Simulation summary

monoclinic Rh2InTe(100) surface (space group P2_1/c) by DFT-r2SCAN → work function 4.90 eV
hexagonal Zr5CuSb3(11-20) surface (space group P6_3/mcm) by DFT-r2SCAN → work function 4.01 eV
orthorhombic YFe(010) surface (space group Cmcm) by DFT-r2SCAN → work function 3.10 eV
Heusler Cu2TiIn (space group Fm-3m), (111) surface by DFT-r2SCAN → work function 4.59 eV
Cu3Au-type MgPt3(221) surface by DFT-r2SCAN → work function 4.66 eV
tetragonal LaPd2Au(111) surface (space group P4/mmm) by DFT-r2SCAN → work function 3.52 eV
Bi6SbO12 (space group R-3), (10-10) surface by DFT-PBEsol → work function 5.07 eV
tetragonal Lu2RhAl4Si2(112) surface (space group I4/mmm) by DFT-r2SCAN → work function 4.07 eV